{"formula": "(101) tetragonal InPt2Sc3 surface", "sg": "P4/mmm", "case": "9.4 Å slab", "xc": "hybrid DFT (HSE06)", "calculated band gap [eV]": 0.00}
{"formula": "(100) tetragonal Ni7As2Te surface", "sg": "I4/mmm", "case": "7.6 Å slab", "xc": "hybrid DFT (HSE06)", "calculated band gap [eV]": 0.00}
{"formula": "(110) tetragonal Ga4La9 surface", "sg": "I4/m", "case": "8.6 Å slab", "xc": "HSE12s", "calculated band gap [eV]": 0.00}
{"formula": "(110) tetragonal Al2CuPtRu2 surface", "sg": "P4/mmm", "case": "6.4 Å slab", "xc": "hybrid DFT (HSE06)", "calculated band gap [eV]": 0.00}